First-principles data

Within LDA, Sn<sub>2</sub>ZrTiSb<sub>2</sub> (P4mm) is found to have a lowest zone-center optical phonon frequency (negative if imaginary) of 75.45 cm-1.
CuMoNbTi (F-43m) (biaxially strained by -0.5% in the (001) plane) was studied in PBEsol, where its mean density of states in a window of roughly ±0.2 eV centred on E<sub>F</sub> equals 0.992 states/eV per atom, its avg. Fermi velocity v<sub>F</sub> equals 3.399 10⁵ m/s, its energy relative to the unstrained structure equals 0.335 meV/atom and its average in-plane stress (tensile positive) equals -0.714 GPa.
Within r²SCAN, NbAg<sub>2</sub>AsO<sub>6</sub> (P-1) is found to have an electron effective mass m* of 0.70 mₑ.
TiTa<sub>2</sub>CN<sub>2</sub> (Ama2) was studied in AM05, where its mean density of states in a window of roughly ±0.4 eV centred on E<sub>F</sub> equals 0.419 states/eV per atom.
CaBi2HfO6 (R3) (-2.4% biaxial strain in the (0001) plane) was studied in GW (G0W0 from r2SCAN), where its computed direct band gap equals 4.491 eV.
Mg<sub>3</sub>HgSe<sub>3</sub>Te (P3m1) (under biaxial strain of +2.4% in the (11-20) plane, other dimensions fixed) was studied in PBEsol, where its energy relative to the unstrained structure equals 9.351 meV/atom and its average in-plane stress (tensile positive) equals 2.117 GPa.
Within TM, PbHf<sub>2</sub>N (P6<sub>3</sub>/mmc) is found to have a mean atomic volume of 16.9 Å3/atom.
Within LDA, PtNiCoAl3 (P4mm) is found to have a mean density of states in a window of roughly ±0.2 eV centred on E<sub>F</sub> of 0.482 states/eV per atom.